Compound  Symmetry  Method  Imaginary dielectric function ε$_{2}$ (interband only) at 0.5 eV  Imaginary dielectric function ε$_{2}$ (interband only) at 0.75 eV  Imaginary dielectric function ε$_{2}$ (interband only) at 1 eV  Imaginary dielectric function ε$_{2}$ (interband only) at 1.25 eV  Imaginary dielectric function ε$_{2}$ (interband only) at 1.5 eV  Imaginary dielectric function ε$_{2}$ (interband only) at 2 eV
CaLaCu2Ge4  Amm2  r²SCAN  56  37  26  21  20  17
CaGa$_{3}$  P6$_{3}$/mmc  r²SCAN  77  45  37  31  31  27